When a Zn atom (bonded to 3 O; to 4 O without the defect; 1.90 Å from the defect) at an O vacancy (charge 0; the missing O was bonded to 1 In, 1 Ga and 1 Zn; nearest metals In at 1.8 Å, Zn at 1.9 Å, Ga at 2.3 Å, In at 2.9 Å and In at 3.5 Å) in non-crystalline InGaZnO₄ is calculated with DFT-r2SCAN (remark: such values missed their lab check; a learned potential made the glass), the quadrupole coupling C_Q of ⁶⁷Zn is 26.3 MHz and the field-gradient asymmetry η is 0.46. We ran HSE06 on r2SCAN geometries on a Zn atom (bonded to 4 O; 2.63 Å from the defect) at interstitial H (charge -1; as a hydroxyl; nearest metals Zn at 2.4 Å, Zn at 2.4 Å, Ga at 2.5 Å, Zn at 2.6 Å and Ga at 2.8 Å) in amorphous In-Ga-Zn-O (In:Ga:Zn = 4:2:3) (remark: such values missed their lab check; a learned potential made the glass; it may ionize in a larger cell; metals trap two of the electrons, and in HSE06 such forms are almost never as stable as charge +1) and found that its quadrupole coupling C_Q of ⁶⁷Zn is -26.9 MHz. We ran LAK on r2SCAN geometries on a Zn atom (bonded to 4 O; 3.62 Å from the defect) at an O vacancy holding one H (charge +1; as H on metal; the missing O was bonded to 1 In, 1 Ga and 1 Zn; nearest metals Zn at 1.7 Å, In at 2.1 Å, Ga at 2.5 Å, Ga at 3.0 Å and Zn at 3.6 Å) in amorphous In-Ga-Zn-O (In:Ga:Zn = 2:1:1) (remark: such values missed their lab check; a learned potential made the glass; includes a lasting rearrangement of the glass) and found that its quadrupole coupling C_Q of ⁶⁷Zn is -28.3 MHz. When a Zn atom (bonded to 4 O at 1.91 to 1.98 Å) in amorphous In-Ga-Zn-O (In:Ga:Zn = 3:1:2) (pristine, quenched model 7) is calculated with DFT-r2SCAN (remark: such values missed their lab check; a learned potential made the glass), the quadrupole coupling C_Q of ⁶⁷Zn is 14.2 MHz and the field-gradient asymmetry η is 0.43. When a Zn atom (bonded to 4 O; 3.26 Å from the defect) at interstitial H (charge -1; as H on metal; nearest metals In at 1.8 Å, In at 1.9 Å, Zn at 2.2 Å, Zn at 2.9 Å and Zn at 3.2 Å) in amorphous In-Ga-Zn-O (In:Ga:Zn = 1:1:2) is calculated with DFT-r2SCAN (remark: such values missed their lab check; a learned potential made the glass; usually not the lowest form at this charge; includes a lasting rearrangement of the glass), the quadrupole coupling C_Q of ⁶⁷Zn is 20.0 MHz and the field-gradient asymmetry η is 0.65. We ran HSE06 on r2SCAN geometries on a Zn atom (bonded to 4 O; 3.87 Å from the defect) at an O vacancy (charge +2; the missing O was bonded to 3 In and 2 Zn; nearest metals Zn at 2.2 Å, In at 2.4 Å, In at 2.4 Å, Zn at 2.4 Å and In at 2.6 Å) in amorphous indium zinc oxide with an atomic In:Zn ratio of 1:2 (remark: such values missed their lab check; a learned potential made the glass) and found that its quadrupole coupling C_Q of ⁶⁷Zn is 31.6 MHz. When a Zn atom (bonded to 4 O; 3.32 Å from the defect) at an O vacancy (charge 0; the missing O was bonded to 3 In; nearest metals In at 1.8 Å, In at 1.9 Å, In at 2.7 Å, Zn at 3.0 Å and Zn at 3.3 Å) in amorphous indium zinc oxide with an atomic In:Zn ratio of 1:1 is calculated with DFT-r2SCAN (remark: such values missed their lab check; a learned potential made the glass), the quadrupole coupling C_Q of ⁶⁷Zn is 17.0 MHz and the field-gradient asymmetry η is 0.84. When a Zn atom (bonded to 4 O; 3.52 Å from the defect) at an O vacancy holding one H (charge -1; as H on metal; the missing O was bonded to 3 In; nearest metals In at 2.1 Å, In at 2.1 Å, In at 2.3 Å, In at 3.5 Å and Zn at 3.5 Å) in amorphous In-Zn oxide (In:Zn = 1:5) is calculated with DFT-r2SCAN (remark: such values missed their lab check; a learned potential made the glass; it may ionize in a larger cell; metals trap two of the electrons, and in HSE06 such forms are almost never as stable as charge +1), the quadrupole coupling C_Q of ⁶⁷Zn is 23.7 MHz and the field-gradient asymmetry η is 0.47. We ran DFT-r2SCAN on a Zn atom (bonded to 4 O; 3.28 Å from the defect) at an O vacancy holding one H (charge +1; as H on metal; the missing O was bonded to 2 Ga and 1 Zn; nearest metals Ga at 1.7 Å, Zn at 1.9 Å, Ga at 2.1 Å, Ga at 2.9 Å and In at 3.5 Å) in amorphous In-Ga-Zn-O (In:Ga:Zn = 1:3:2) (remark: such values missed their lab check; a learned potential made the glass) and found that its quadrupole coupling C_Q of ⁶⁷Zn is 22.9 MHz and its field-gradient asymmetry η is 0.56. When a Zn atom (bonded to 4 O; 2.22 Å from the defect) at interstitial H (charge -1; as a hydroxyl; nearest metals Zn at 2.2 Å, In at 2.4 Å, Zn at 2.5 Å, In at 2.6 Å and Zn at 2.6 Å) in amorphous In-Zn oxide (In:Zn = 1:3) is calculated with LAK on r2SCAN geometries (remark: such values missed their lab check; a learned potential made the glass; it may ionize in a larger cell; metals trap two of the electrons, and in HSE06 such forms are almost never as stable as charge +1; includes a lasting rearrangement of the glass), the quadrupole coupling C_Q of ⁶⁷Zn is -14.5 MHz. When a Zn atom (bonded to 5 O at 1.99 to 2.22 Å) in amorphous In-Zn oxide (In:Zn = 2:1) (defect-free, quenched sample 1) is calculated with DFT-r2SCAN (remark: such values missed their lab check; a learned potential made the glass), the quadrupole coupling C_Q of ⁶⁷Zn is 10.0 MHz and the field-gradient asymmetry η is 0.36. We ran HSE06 on r2SCAN geometries on a Zn atom (bonded to 4 O; 2.62 Å from the defect) at interstitial H (charge -1; as H on metal; nearest metals In at 1.8 Å, Ga at 2.4 Å, Zn at 2.6 Å, Zn at 2.7 Å and Ga at 3.3 Å) in amorphous In-Ga-Zn-O (In:Ga:Zn = 1:1:4) (remark: such values missed their lab check; a learned potential made the glass; usually not the lowest form at this charge) and found that its quadrupole coupling C_Q of ⁶⁷Zn is 17.4 MHz. We ran HSE06 on r2SCAN geometries on a Zn atom (bonded to 5 O; to 4 O without the defect; 4.00 Å from the defect) at an O vacancy holding one H (charge -1; as H on metal; the missing O was bonded to 2 In and 2 Ga; nearest metals In at 2.0 Å, In at 2.3 Å, Ga at 2.3 Å, Ga at 2.3 Å and In at 2.9 Å) in amorphous In-Ga-Zn-O (In:Ga:Zn = 3:2:1) (remark: such values missed their lab check; a learned potential made the glass; it may ionize in a larger cell; metals trap two of the electrons, and in HSE06 such forms are almost never as stable as charge +1) and found that its quadrupole coupling C_Q of ⁶⁷Zn is 21.5 MHz. When a Zn atom (with a share of the trapped electrons; neighbours O at 1.95, 2.06 and 2.08 Å; nearest metal Zn at 2.41 Å; 2.5 Å from the defect) at interstitial H (charge -1; as a hydroxyl; nearest metals Ga at 2.5 Å, Ga at 2.5 Å, Zn at 2.5 Å, Zn at 2.6 Å and Zn at 2.8 Å) in amorphous gallium zinc oxide with an atomic Ga:Zn ratio of 1:1 is calculated with DFT-r2SCAN (remark: such values missed their lab check; a learned potential made the glass; metals trap two of the electrons, and in HSE06 such forms are almost never as stable as charge +1), the quadrupole coupling C_Q of ⁶⁷Zn is -12.8 MHz and the field-gradient asymmetry η is 0.67. We ran r2SCAN with semicore states on a Zn atom (bonded to 5 O at 1.98 to 2.17 Å) in amorphous indium zinc oxide with an atomic In:Zn ratio of 5:1 (pristine, quenched model 2) (remark: such values missed their lab check; a learned potential made the glass) and found that its quadrupole coupling C_Q of ⁶⁷Zn is -9.9 MHz. We ran HSE06 on r2SCAN geometries on a Zn atom (bonded to 4 O at 1.89 to 1.99 Å) in amorphous In-Ga-Zn-O (In:Ga:Zn = 2:1:2) (pristine, quenched model 4) (remark: such values missed their lab check; a learned potential made the glass) and found that its quadrupole coupling C_Q of ⁶⁷Zn is 22.5 MHz. When a Zn atom (bonded to 5 O at 1.97 to 2.15 Å) in amorphous In-Ga-Zn oxide (In:Ga:Zn = 1:3:6) (defect-free, quenched sample 2) is calculated with DFT-r2SCAN (remark: such values missed their lab check; a learned potential made the glass), the quadrupole coupling C_Q of ⁶⁷Zn is 15.0 MHz and the field-gradient asymmetry η is 0.26. When a Zn atom (bonded to 4 O at 1.94 to 1.98 Å) in amorphous In-Ga-Zn oxide (In:Ga:Zn = 1:2:1) (defect-free, quenched sample 4) is calculated with LAK on r2SCAN geometries (remark: such values missed their lab check; a learned potential made the glass), the quadrupole coupling C_Q of ⁶⁷Zn is 10.6 MHz. When a Zn atom (bonded to 5 O; 3.16 Å from the defect) at interstitial H (charge +1; as a hydroxyl; nearest metals Ga at 2.6 Å, In at 2.6 Å, In at 2.6 Å, In at 3.0 Å and Zn at 3.2 Å) in amorphous In-Ga-Zn oxide (In:Ga:Zn = 3:1:1) is calculated with DFT-r2SCAN (remark: such values missed their lab check; a learned potential made the glass; the sign means little, as η is near 1), the quadrupole coupling C_Q of ⁶⁷Zn is 21.3 MHz and the field-gradient asymmetry η is 0.93. We ran LAK on r2SCAN geometries on a Zn atom (bonded to 4 O; 3.05 Å from the defect) at interstitial H (charge +1; as a hydroxyl; nearest metals Zn at 2.4 Å, Zn at 2.5 Å, Zn at 2.5 Å, Zn at 2.6 Å and Zn at 2.6 Å) in amorphous gallium zinc oxide with an atomic Ga:Zn ratio of 1:5 (remark: such values missed their lab check; a learned potential made the glass) and found that its quadrupole coupling C_Q of ⁶⁷Zn is -18.5 MHz.